Calculated properties

otherwise H-terminated Ge(001)-(2×1), reaction Sb(CH3)3(g) → Sb(CH3)2* + CH3* (dissociative adsorption) at the two atoms of one dimer (bare Ge and bare Ge), surface supercell of 2.56 nm² by r2SCAN+rVV10 (remark: not checked against measurements) -> ΔE$_{ads}$ before reaction (negative if bound) -1.43 eV, energy change from the separated reactants to the product, at the best site located -2.38 eV
Si(100)-2×1 slab with the dangling bond of every dimer atom saturated by one H, reaction Si-H* + SiH2(NMe2)2 → Si-SiH2(NMe2)* + HNMe2 (ligand exchange on a hydrogen-ended surface), simulation cell of area 1.18 nm² by rev-vdW-DF2//r2SCAN+rVV10 (remark: not checked against measurements) -> pre-reaction adsorption energy (negative = energetically favorable) -0.53 eV, E(separated products) − E(separated reactants) 0.17 eV
α-quartz SiO$_2$(0001) with a geminal silanol density of 9.7 nm⁻², etch step (*O)SiF3 + CH3F(g) → *OCH3 + SiF4(g) (CH3F breaking the last Si-O back bond; once the site has reacted with 1 HF), in-plane cell area of 1.44 nm² by HSE06-D3(BJ)//r2SCAN+rVV10 (remark: not checked against measurements) -> energy of adsorption before reaction (negative = favourable) -0.35 eV, energy of reaction for the most favourable site examined, with reactants and products at infinite separation 0.17 eV
β-Si3N4(0001) with 6.0 NH2 and 6.0 NH per nm², reaction N-H* + AlH3(NMe3) → N-AlH2(NMe3)* + H2 (first ligand exchange), 1.50 nm² cell by HSE06-D3(BJ)//r2SCAN+rVV10 with a ωB97M-V cluster correction (remark: not checked against measurements) -> pre-reaction adsorption energy (negative = energetically favorable) -0.88 eV, E(separated products) − E(separated reactants) -1.14 eV, ΔE (separated reactants → adsorbed products, before desorption) -1.20 eV, energy change on desorption of the product molecule (adsorbed → gas) 0.06 eV